First-principles data

With PBEsol on r2SCAN geometries, we obtain for Au impurity in Mo3Si (Pm-3n) (chemical-potential range limited by precipitation of the pure elements or by vacancies forming spontaneously, without other compounds as competing phases) (remark: not checked against measurements) an activation energy for interstitial diffusion at equilibrium under Mo-rich conditions, referenced to the most stable site of 8.22 eV and an activation energy for interstitial diffusion at equilibrium under Si-rich conditions, referenced to the most stable site of 6.74 eV. Calculations on titanium at the coherent interface between copper (111) and bilayer hexagonal BN (substituting on the most open Cu site, one solute atom per 0.66 nm², matched at 1:1 surface cells, rotated by 0°, BN strained by 0.7% and 0.7%) with r2SCAN+rVV10 (remark: not checked against measurements; an idealized interface, with no sites tried inside the BN) yield a solute segregation energy, referenced to a substitutional site in bulk Cu (negative values favour segregation) of 0.06 eV. With HSE06 hybrid DFT, we obtain for a Te-on-O substitution in c-In2O3 (charge +1, spin 1/2, about C1 symmetry, nucleus: O with 3 In at 2.18 to 2.22 Å and 1 Te at 2.25 Å, 2.25 Å from the atom with the most spin) (remark: this charge is never the stable one) a principal component of A(¹⁷O) with the smallest absolute value of -113 MHz, a ¹⁷O principal hyperfine coupling constant (middle by magnitude) of -114 MHz, a largest-magnitude principal value of the ¹⁷O hyperfine tensor of -238 MHz and a core-polarization contribution to the ¹⁷O isotropic hyperfine coupling constant of 34.8 MHz. Calculations on Cr on Si's site in RhSi (Pnma) (rich limits set by the pure elements or spontaneous vacancies, ignoring other compounds) with r2SCAN meta-GGA (remark: not checked against measurements) yield a heat of solution of bulk chromium at the Rh-rich limit of 1.08 eV and a heat of solution of bulk chromium at the Si-rich limit of 2.77 eV.